DFT results

Q: What does r2SCAN+D3(BJ) give for Al at the Pt position (site 1 of 2) in TiPt4Se10 (P-3m1) (1 in every 12 substituted)?
A: The lattice constant a is 3.691 Å, the lattice constant c is 27.02 Å, the mean distance from the doped site to its 6 nearest neighbours is 2.532 Å and the change in volume per atom is -0.821 %.